the gas-phase reaction Hf(N(CH3)2)3Cp + HOSiH2OSiH2OH → Hf(OSiH2OSiH2OH)(N(CH3)2)2Cp + HN(CH3)2 (second reactant: a molecular model of a pair of neighbouring silanols; surface modeled: silica) was studied in ωB97X-D3(BJ), where its newly formed H–O bond distance in product 1 equals 0.99 Å and its Mayer bond order (MBO) of the newly formed H–O bond in the first product equals 0.84.